Computed values

AlLuMgO₄ (space group R3m, rhombohedral), (112̄0) surface, 6.7 Å slab / hybrid DFT (HSE06) / E_surf: 1.1 J/m^2
rutile TiO2 (space group P42/mnm), (001) surface, 7.4 Å film / DFT (LDA) (remark: doubtful: it includes the strain energy of another functional's geometry) / E_surf: 2.1 J/m^2 [measured: TiO2 (rutile, P42/mnm): mean surface energy 2.2 J/m² (calorimetry)]
Ag₂Au (space group Immm, orthorhombic), (100) surface, 8.5 Å slab / MS0 (remark: doubtful: it includes the strain energy of another functional's geometry) / E_surf: 1.1 J/m^2
BiMgO₃ (space group R3̄, rhombohedral), (112̄0) surface, 11.1 Å slab / MACE-MPA-0 (machine-learned potential) / E_surf: 0.8 J/m^2
Al₃CuSc₂YGe₂ (space group Amm2, orthorhombic), (010) surface, 11.8 Å slab / MACE-MPA-0 (machine-learned potential) / E_surf: 1.2 J/m^2
Pd2Ag7 (space group P-31m), (0001) surface, 6.9 Å film / DFT (PBEsol) / E_surf: 1.1 J/m^2
LiFeCl4 (space group I-4), (100) surface, 8.4 Å film / PET-OMat-S (machine-learned potential) / E_surf: 0.1 J/m^2
In₃Ru (space group P4₂/mnm, tetragonal), (100) surface, 7.0 Å slab / r2SCAN+D3(BJ)+SOC (remark: doubtful: it includes the strain energy of another functional's geometry) / E_surf: 1.7 J/m^2